Calculated properties

- orthorhombic NbTiSi2(100) (#71), d_slab = 3.6 Å: PW91 average DOS within approximately ±0.2 eV of the Fermi level 1.159 states/eV per atom
- tetragonal KCsHI (#99), Se replacing I, 1 in every 8 substituted: optB88-vdW M_tot per cell 1 Bohr magnetons, maximum site-projected spin moment 0.304 Bohr magnetons
- monoclinic SnAl2Zn3O8 (#8), neutral O vacancy defect (site 8 of 8), 28-atom supercell, elemental reference states: r²SCAN+D3(BJ)-ATM (remark: doubtful: it includes the strain energy of another functional's geometry) formation energy 4.50 eV
- tetragonal thorium(IV) oxide (ThO2) (#139), Cl replacing O, -2% biaxial strain in the (001) plane, 1/16 doping: DFT (PBEsol) M_tot per cell 1 Bohr magnetons, maximum site-projected spin moment 0.038 Bohr magnetons